Sn diffusion along the coincidence interface of Rh(111) with Ti-terminated TiN(111) (matched at 16:13 surface cells, rotated by 13.9°, TiN strained by -0.4% and -0.4%) was studied in RPBE (remark: the same calculation in r2SCAN missed its lab check; an idealized interface), where its energy of substitutional Sn relative to the lowest-energy Sn configuration there equals 0.00 eV.
Within PBEsol, intragranular diffusion of Sn in bulk Ru (remark: the same calculation in r2SCAN missed its lab check) is found to have an energy of substitutional Sn relative to the lowest-energy Sn configuration there of 0.00 eV and an energy of the Sn–vacancy complex on Ru sites above the most stable Sn configuration there of 2.44 eV.
Within PBEsol, Sn diffusion along the coincidence interface of Cu(111) with C-terminated 3C-SiC(-1-1-1) (13:9 supercell match, relative rotation 13.9°, with the strain (-1.4% and -1.4%) applied to SiC) (remark: the same calculation in r2SCAN missed its lab check; an idealized interface) is found to have an energy of substitutional Sn relative to the lowest-energy Sn configuration there of 0.00 eV and an energy of the Sn–vacancy complex on Cu sites above the most stable Sn configuration there of 0.44 eV.
Sn diffusion in bulk bcc Mo was studied in RPBE (remark: the same calculation in r2SCAN missed its lab check), where its energy of substitutional Sn relative to the lowest-energy Sn configuration there equals 0.00 eV and its energy of the Sn–vacancy complex on Mo sites above the most stable Sn configuration there equals 2.13 eV.
diffusion of Sn along the fcc Ir Σ5 (210)[001] symmetric tilt GB was studied in r2SCAN (remark: this method missed its lab check), where its energy of substitutional Sn relative to the lowest-energy Sn configuration there equals 0.00 eV, its energy of the Sn–vacancy complex on Ir sites above the most stable Sn configuration there equals 0.24 eV and its energy of the Sn interstitial/interstitialcy relative to the lowest-energy Sn configuration there equals 1.88 eV.